Calculated properties

DFT (LDA) predicts that C$_{12}$H$_4$F$_4$Cl$_2$O$_2$ (P$\bar{1}$) has a hole effective mass (harmonic mean over directions) of 2.553 m_0.
DFT-r2SCAN predicts that CsNa$_2$TaSe$_3$O (Cm) (external pressure of 3 GPa) (remark: doubtful) has a hole effective mass (harmonic mean over directions) of 1.142 m_0.